First-principles data

## Mn at the (11-23)[1-100] symmetric tilt grain boundary in hcp Ru, sitting substitutionally on Ru positions, solute excess counted as 3.63 solute atoms per nm²
r2SCAN + Landauer transport results
remark: this method missed its lab check on pure metals' clean boundaries; what a magnetic solute adds depends strongly on the functional; may not be converged
ΔRA relative to the clean boundary: -0.001 fΩ m²
RA product: 0.649 fΩ m²
average electron reflection coefficient: 53.0 %
specific Landauer conductance (per unit area): 0.8174 ×10¹⁵ S/m²

## He–Cu pair (neutral atoms, isolated), head-on impact, CM-frame energies, lowest electronic state obtained
scalar-relativistic MP2 results
remark: not checked against measurements
distance of closest approach at 1 eV: 1.499 Å
distance of closest approach at 3 eV: 1.203 Å
distance of closest approach at 10 eV: 0.969 Å
distance of closest approach at 30 eV: 0.764 Å
distance of closest approach at 100 eV: 0.537 Å
distance of closest approach at 300 eV: 0.3644 Å

## anatase TiO2 with 1 Y for Ti and 1 F for O in 16 formula units, lowest arrangement found, stress-free, space group Pm
r2SCAN+rVV10 results
remark: not checked against measurements
length of the shortest cell axis: 3.779 Å
length of the intermediate cell axis: 3.802 Å
longest unit-cell edge: 9.767 Å
cell volume per formula unit: 35.08 Å^3
largest atomic shift from an ideal position: 0.62 Å

## a-InGaZnO (In:Ga:Zn = 10:1:1), O atom (bonded to 3 In and 1 Zn; 3.58 Å from the defect) at interstitial H (charge -1; as a hydroxyl; nearest metals In at 2.6 Å, In at 2.7 Å, In at 2.7 Å, In at 2.8 Å and In at 2.9 Å)
DFT-r2SCAN results
remark: such values missed their lab check; a learned potential made the glass; it may ionize in a larger cell; metals trap two of the electrons, and in HSE06 such forms are almost never as stable as charge +1
¹⁷O C_Q: -2.84 MHz
asymmetry parameter of the nuclear quadrupole interaction: 0.86

## formation of 2 OH* from H2O* and O* on the Al/Rh-terminated (110) facet of RhAl
harmonic transition-state theory on optB88-vdW//rev-vdW-DF2 results
remark: the same calculation in rev-vdW-DF2 missed its lab check on barriers
log10 of the forward rate constant in s⁻¹ at 200 °C, per site at unit coverages: 9.5
log10 of the forward rate constant in s⁻¹ at 300 °C, per site at unit coverages: 9.8
log10 of the forward rate constant in s⁻¹ at 400 °C, per site at unit coverages: 10.1
log10 kb (s⁻¹ per site, unit coverages) at 300 °C: 8.2

## H at an interstitial site in amorphous In-Ga-Zn oxide (In:Ga:Zn = 2:1:3 at. ratio), sample #5, 162 atoms
r2SCAN + transition-state theory results
remark: a learned potential made the glass; the activation energy is too high, to judge by measurements
lg(D / cm² s⁻¹) at 100 °C for q = +1: -20.9
lg(D / cm² s⁻¹) at 200 °C for q = +1: -16.8
lg(D / cm² s⁻¹) at 300 °C for q = +1: -14.1
lg(D / cm² s⁻¹) at 400 °C for q = +1: -12.2

## Nd-substituted m-phase HfO2 (P21/c) with a Nd cation fraction of 6.25% and a compensating O-vacancy fraction of 1.56%, stress-free, Hf30Nd2O63 SQS supercell, one configuration
r2SCAN+rVV10 results
remark: not checked against measurements
smallest pseudocubic lattice constant: 5.112 Å
intermediate pseudo-cubic cell parameter: 5.219 Å
pseudocubic long-axis length: 5.271 Å

## amorphous InGaZnO4 (a-InGaZnO4), O atom (bonded to 2 Ga and 1 Zn; 3.39 Å from the defect) at an O vacancy holding two H (charge +2; as one H on metal and a hydroxyl; the missing O was bonded to 3 In and 1 Zn; nearest metals In at 2.0 Å, In at 2.3 Å, In at 2.4 Å, Zn at 2.4 Å and Zn at 3.0 Å)
DFT-r2SCAN results
remark: such values missed their lab check; a learned potential made the glass
¹⁷O C_Q: 4.59 MHz
asymmetry parameter of the nuclear quadrupole interaction: 0.57

## an NbOI2-type monolayer of NbOCl2, at +2% strain along the halogen-bridged axis with the other axis held, uniform polarization reversal at fixed lattice, at the transition state
r2SCAN+rVV10 results
remark: not checked against measurements
minimum bond length d(Nb–O) for Nb in 6-fold coordination: 1.82 Å
longest Nb–O contact around Nb in 6-fold coordination: 2.05 Å
minimum bond length d(Nb–Cl) for Nb in 6-fold coordination: 2.44 Å
longest Nb–Cl contact around Nb in 6-fold coordination: 2.54 Å

## the aqueous equilibrium [Al(H2O)6]³⁺ + C6H15NO3 ⇌ [Al(C6H16NO3)(OH)(H2O)4]³⁺ + H2O, ligand, in any protonation state: triethanolamine
ωB97M-V/SMD//B3LYP-D4 with 12 explicit outer waters results
remark: this method missed its lab check; the method's mean absolute error on like measurements is 1.8 log units
decadic logarithm of the complexation constant at 25 °C: 4.4
standard free energy of reaction (ΔG°_r, 25 °C): -24.9 kJ/mol

## cubic CdTe [F-43m], Mg substituting for Cd at the (111) coherent twin boundary, twinned by rotation, not reflection, net charge 0
DFT-r2SCAN results
QTAIM charge of Mg in the site adjacent to the fault plane: 1.60 e
shortest interatomic distance from Mg at the site adjacent to the fault plane (closest site): 2.805 Å
net atomic charge of Mg from Bader analysis, far from the fault: 1.60 e
distance between Mg and its closest neighboring atom, far from the fault: 2.802 Å
relaxation volume Ω_rel in the bulk-like region distant from the fault: -3.0 Å^3

## a-Al2O3 (7.2 OH/nm²), GeCl4 adsorbed, A = 1.11 nm² per cell
transition-state theory on rev-vdW-DF2//r2SCAN+rVV10 results
remark: not checked against measurements; includes a surface proton's move; one patch of a glass that a learned potential made; the slab has a lower form
Arrhenius activation energy Ea,des for desorption of the intact molecule, T = 250 °C: 0.57 eV
log10(k_des/s⁻¹) for molecular desorption at 150 °C: 10.3
log10(k_des/s⁻¹) for molecular desorption at 250 °C: 11.6
log10(k_des/s⁻¹) for molecular desorption at 350 °C: 12.5
log10(k_des/s⁻¹) for molecular desorption at 450 °C: 13.1

## orthorhombic NbSn2 [Fddd], r2SCAN-relaxed structure, a < b < c
r2SCAN with spin–orbit coupling + Boltzmann transport with a constant mean free path results
remark: not checked against measurements
transverse orbital magnetoresistance Δρ/ρ at Bλ = 100 T nm (averaged over three axes): 3.9 %
transverse orbital magnetoresistance Δρ/ρ at Bλ = 1000 T nm (averaged over three axes): 91 %
longitudinal orbital MR ratio [ρ(B) − ρ(0)]/ρ(0) at Bℓ = 100 T nm, three-axis mean: 1.5 %
longitudinal orbital MR ratio [ρ(B) − ρ(0)]/ρ(0) at Bℓ = 1000 T nm, three-axis mean: 25 %

## a-InGaZnO (In:Ga:Zn = 2:2:1), In atom (with a share of the trapped electrons; neighbours O at 2.11, 2.16 and 2.34 Å; nearest metal Ga at 2.65 Å; 2.75 Å from the defect) at interstitial H (charge -1; as a hydroxyl; nearest metals Ga at 2.3 Å, In at 2.5 Å, In at 2.7 Å, In at 2.9 Å and Zn at 3.2 Å)
LAK ΔSCF on r2SCAN geometries results
remark: not checked against measurements; a learned potential made the glass; metals trap two of the electrons, and in HSE06 such forms are almost never as stable as charge +1; without the cell's charged background, about 0.2 eV higher per unit of positive charge
XPS chemical shift ΔEb of the In 3d level relative to its mean in the defect-free film: 0.04 eV

## gaseous WCl2Br2⁻, quartet, anion of: dibromodichlorotungsten
ωB97M-V//ωB97X-D3(BJ) results
remark: the doublet is spin-contaminated, so the true gap may differ much
doublet-state electronic energy with respect to the quartet state: 0.31 eV

## gaseous WO2(OMe), name: methoxodioxotungsten
binary-encounter-Bethe (BEB) theory on Hartree-Fock orbitals with an ωB97M-V threshold results
remark: not checked against measurements; Hartree-Fock's electronic state may differ from DFT's
total electron-impact ionization cross section Q_ion(70 eV): 10.2 Å²
total electron-impact ionization cross section Q_ion(100 eV): 10.4 Å²
total electron-impact ionization cross section Q_ion(200 eV): 8.89 Å²
total electron-impact ionization cross section Q_ion(500 eV): 5.53 Å²
total electron-impact ionization cross section Q_ion(1000 eV): 3.44 Å²

## interstitial carbon just below the palladium (100) surface, 1.6 C atoms/nm², lowest-energy site 2.15–4.3 Å below the surface
RPBE on rescaled rev-vdW-DF2 geometries results
remark: the same calculation in rev-vdW-DF2 missed its lab check on pure metals
carbon absorption energy from CH4 gas with release of 2 H2 to the gas phase (positive = endothermic): 1.78 eV
E_rel with respect to C_ads: 0.61 eV

## diamond cubic Si [Fd-3m], interstitial Ir, in its lowest form at each charge
DFT-HSE06 results
isotropic elastic dipole in charge state -1 with the Fermi level at the VBM (positive for lattice expansion): 5.0 eV

## Si-for-Al substitution at the coincidence-type interphase boundary between (110)-oriented NiAl and (0001)-oriented Ru, A = 0.93 nm² per solute, coincidence lattice of 8:15 surface meshes, azimuthal rotation 30°, Ru strained by -0.2% and -2.2%
DFT-r2SCAN results
remark: not checked against measurements; an idealized interface, with no sites tried inside the Ru
lowest segregation energy, referenced to a substitutional site in bulk NiAl (negative values favour segregation): -0.23 eV

## MnCl2 bulk [R-3m], etch reaction MnCl2(s) + Hhfac(g) → MnCl(hfac)(g) + HCl(g)
ωB97M-V//r2SCAN+rVV10 results
remark: only r2SCAN+rVV10 has a lab check's verdict
overall reaction energy per removed atom: 2.23 eV

## Ge(100)-(2×1), with one H on each dimer atom, band of the Ge-H stretch of GeH bonded to three Ge (8 modes per cell), 1.3 nm² cell
rev-vdW-DF2 results
remark: not checked against measurements
integrated IR absorption intensity per cell, polarised along the surface normal: 210 km/mol

## amorphous oxide of In and Ga in the atomic ratio 1:1, In atom (neighbours O at 2.05, 2.05, 2.10, 2.19 and 2.58 Å; nearest metal Ga at 3.18 Å; 4.23 Å from the defect) at an O vacancy (charge +1; the missing O was bonded to 3 In and 1 Ga; nearest metals In at 1.9 Å, In at 2.1 Å, Ga at 2.4 Å, In at 2.6 Å and In at 3.8 Å)
HSE06 on r2SCAN geometries results
remark: not checked against measurements; a learned potential made the glass; this method's Ga and In couplings were 30 to 70% too small in two measured radicals; the isotropic part lacks core polarization; this form is never the stable one in HSE06
isotropic hyperfine constant A_iso of ¹¹⁵In: 86.0 MHz
¹¹⁵In HFCC (smallest-magnitude principal component): 81.0 MHz
intermediate-magnitude principal value of the ¹¹⁵In hyperfine tensor: 82.0 MHz
¹¹⁵In hyperfine interaction along the principal axis of strongest coupling: 96.0 MHz

## amorphous Ta2O5 surface with 4.7 OH groups per nm² after bis(ethylcyclopentadienyl)ruthenium reacts with O-H* to form O-Ru(EtCp)* and release ethylcyclopentadiene, reaction Ru(EtCp)* + H2 → RuH(EtCp)* + H* (with that H on an atom that held the fragment), 1.27 nm² supercell, gas pressure 10 Pa
transition-state theory on optB88-vdW//r2SCAN+rVV10 results
remark: not checked against measurements; one patch of a glass that a learned potential made; the slab has a lower form
log10 of the backward rate constant (s⁻¹) at 250 °C: 8.9

## IrO(OH)⁺ + O + 2e⁻ channel in electron ionization of gaseous IrO2(OH)
CCSD(T)//ωB97X-D3(BJ) results
remark: not checked against measurements; some of this molecule's thresholds have a large triples correction
thermodynamic energy threshold E_thr at 0 K: 14.27 eV

## interstitial H in amorphous In-Ga-Zn oxide (In:Ga:Zn = 3:1:2), 168-atom sample no. 5
DD-PBE0 results
remark: a learned potential made the glass; not checked against measurements
charge transition level ε(+1/-1) below the CBM using the lowest-energy site of each charge state (-1 state restricted to the hydride): -0.70 eV
EC − ε(+1/-1) with each charge state at its lowest-energy site: -0.49 eV

## gas-phase dissociative electron attachment e⁻ + n-C3F7 → C3F6⁻ + F, parent molecule: heptafluoropropyl radical
r2SCAN-D4//ωB97X-D3(BJ) results
remark: not checked against measurements
thermodynamic energy threshold E_thr at 0 K: 2.30 eV

## SiC [P63mc], recoiling C atom, 4H polytype, on one of the polytype's inequivalent sites, bonded to 4 Si, 192-atom cell at 0 K, kicked along [0.59 -1 0.41 -0.04], 34° from pointing at a bonded neighbour, on a line that passes 0.4 Å from the C atom 3.0 Å ahead
r2SCAN molecular dynamics results
peak kinetic energy of the most energetic secondary recoil for a primary recoil of 11.9 eV: 2.1 eV
peak kinetic energy of the most energetic secondary recoil for a primary recoil of 14.3 eV: 2.6 eV
peak kinetic energy of the most energetic secondary recoil for a primary recoil of 17.2 eV: 3.0 eV
peak kinetic energy of the most energetic secondary recoil for a primary recoil of 20.6 eV: 3.4 eV
peak kinetic energy of the most energetic secondary recoil for a primary recoil of 24.8 eV: 3.8 eV
peak kinetic energy of the most energetic secondary recoil for a primary recoil of 27.1 eV: 4.0 eV

## aqueous reaction Si(NH2)2F-NHSiH3 + HF2⁻ (Si–N scission, SiN_x cluster model), 2 additional explicit water molecules, 1 M etchant, associative mechanism
PBE0-D3(BJ)/SMD//B3LYP-D4 results
remark: this method missed its lab check
Gibbs free energy of the reactant complex relative to the separated reactants at 25 °C: 18.0 kJ/mol
Gibbs free energy of the first transition state (Si-F bond formation) relative to the separated reactants at 25 °C: 47.3 kJ/mol
Gibbs energy change from the separated reactants to the first intermediate (adduct) at 25 °C: 9.7 kJ/mol
Gibbs energy ΔG at 25 °C of transition state 2 (2 hydrogen transfers) referenced to infinitely separated reactants: 9.3 kJ/mol
Gibbs free energy change from the separated reactants to the second intermediate, an adduct, at 25 °C: -27.0 kJ/mol
TS3 free energy referenced to the free reactants (Si-F bond making, 25 °C): 37.1 kJ/mol

## monoclinic HfO2 [P21/c], C on O's site, charge +1, spin 1/2, on the O site with 3 Hf at a mean 2.08 Å, about C1 symmetry, nucleus: O with 3 Hf at 2.04 to 2.10 Å, 2.76 Å from the atom with the most spin
r2SCAN on HSE06 geometries results
net spin within the atom's Voronoi cell: 0.029 electrons

## gas-phase reaction Ru(CO)4(CNMe) → Ru(CO)4 + CNMe, CNMe: methyl isocyanide
CCSD(T)//PBE0-D3(BJ) results
ΔH_diss(298 K) of the bond: 155.0 kJ/mol

## AlMe2Cl adsorbed on amorphous Si3N4 with 4.3 F and 4.3 NH per nm², molecular adsorption, coverage 0.86 nm⁻²
r2SCAN+rVV10 results
remark: not checked against measurements; one small patch, and a learned potential made the glass; counts from the monomer, though the vapour can be largely dimers; the surface is metastable, as it has a lower form
adsorption energy (negative if bound): -1.32 eV

## CH3OH/t-WSi2(112) (Si-terminated)
rev-vdW-DF2 results
remark: this method missed its lab check
adsorption energy E_ads (negative = bound): -0.72 eV
formation energy relative to CH4(g), H2O(g) and H2(g): 0.46 eV